First-principles data

Formula	Symmetry	Case	Theory	Remark	Result
YPt2Ge2	Cmme	-	r2SCAN	-	density of electronic states g(E) within roughly 0.4 eV on either side of the Fermi level 0.458 states/eV per atom
Ti2Ta5Nb	I4/mmm	Ta_Nb^0 center, cell size N_atoms = 32	r²SCAN+SOC	-	density of electronic states g(E) within roughly 0.4 eV on either side of the Fermi level 1.435 states/eV per atom
ZrSnTe4	Cmc21	-	rev-vdW-DF2	-	volume per atom 32 Å^3/atom
TiMo2Se6	P3m1	neutral Mo vacancy (site 1 of 2), 36-atom cell	rVV10	-	density of electronic states g(E) within roughly 0.4 eV on either side of the Fermi level 0.475 states/eV per atom
MgNi2P2	I4/mmm	(100) surface, d_slab = 9.6 Å	LDA	doubtful	density of electronic states g(E) within roughly 0.2 eV on either side of the Fermi level 0.488 states/eV per atom
HfGe2Si3N8	C2/m	In_Si center (6-fold site), 1 out of 6	PET-OMat-S (machine-learned potential)	-	energy of substitution 4.2 eV
Pd9Au2Ag	P4/mmm	-	r²SCAN+D3(BJ)-ATM	-	density of electronic states g(E) within roughly 0.4 eV on either side of the Fermi level 1.135 states/eV per atom
BaUO4	Pbcm	Sr substituting for Ba, 1 in 4	HSE06	-	theoretical max. energy gap near E_F 4.103 eV; theoretical E_LUMO − E_HOMO 4.103 eV
BaSr3SnS5	Cm	-	r2SCAN	-	optical absorption threshold at 10 per micron 1.860 eV; real part of the complex refractive index at 193 nm 1.980; 193 nm extinction coefficient 1.252
YWN3	Cmcm	(001) surface, d_slab = 12.0 Å	EV93	-	electron affinity (EA) 4.2 eV
Ba2SH2	P-3m1	-	PBEsol	-	static dielectric constant κ 11
CsVCl6	F-43m	(110) surface, 14.2 Å film	BEEF-vdW	-	theoretical lowest direct band-gap energy E_dir 0.950 eV
Co2Pd2Ni5	C2/m	-	r2SCAN	-	mean separation ⟨d⟩ between palladium and its 12 closest neighbors 2.574 Å
SiBiTe3	P-31m	-	BEEF-vdW	-	incompressibility 11 GPa
BaMg2AgZn	I4mm	-	r²SCAN+SOC	-	density of electronic states g(E) within roughly 0.2 eV on either side of the Fermi level 0.671 states/eV per atom
K3LaF6	C2/m	-	N12	-	theoretical energy gap 6.0 eV